clean (110) surface of NiAl, reaction Ru(dmbd)(CO)3 → C9H9O3Ru* + H* (by C-H scission; Ru(dmbd)(CO)3 = tricarbonyl(2,3-dimethylbutadiene)ruthenium), 0.92 nm² surface unit cell, gas-phase pressure of 10 Pa / transition-state theory on rev-vdW-DF2//r2SCAN+rVV10 (remark: this method missed its lab check on sticking probabilities; assumes that the H is carried off; other bonds change too; the adsorbed molecule has a nearly broken bond; with estimated vibrations) / log₁₀ of the net reaction rate per surface site (s⁻¹) at 150 °C, side reactions ignored: -1.1 / log₁₀ of the net reaction rate per surface site (s⁻¹) at 250 °C, side reactions ignored: -1.6 / log₁₀ of the net reaction rate per surface site (s⁻¹) at 350 °C, side reactions ignored: -1.9 / log₁₀ of the net reaction rate per surface site (s⁻¹) at 450 °C, side reactions ignored: -2.1
amorphous WO3 slab with a surface OH density of 4.1 per nm², modeling the native oxide on tungsten, reaction Mo(cht)(CO)3 → C10H7MoO3* + H* (by C-H scission; Mo(cht)(CO)3 = tricarbonyl(cycloheptatriene)molybdenum), 1.46 nm² surface unit cell, gas-phase pressure of 10 Pa / transition-state theory on r2SCAN+rVV10 (remark: this method missed its lab check on sticking probabilities; a higher saddle may lie on the way; an unconfirmed saddle; an upper limit; one patch of a glass that a learned potential made; with estimated vibrations) / log10 A (s⁻¹), reaction from the adsorbed state, 250 °C: 12.6 / log10 of the forward rate constant from the adsorbed state (s⁻¹) at 250 °C: -7.2